Calculations on the CHCHCHCHCHCHCHCH adsorbate on Cu(111) with rev-vdW-DF2 yield a nearest-neighbour C_ads–Cu_surf distance of 1.99 Å and a max. C-C bond length (adsorbate) of 1.45 Å.